DFT results

Task: estimate the DFT-r2SCAN result for ZnAs2N4 in Fd-3m.
Answer: density 6.34 g/cm³, energy above competing phases 404 meV/atom and cohesive energy 3.47 eV/atom

Task: estimate the DFT-r2SCAN result for Li2SrV2O7 in I4/mmm.
Answer: net moment 0.00 μB per atom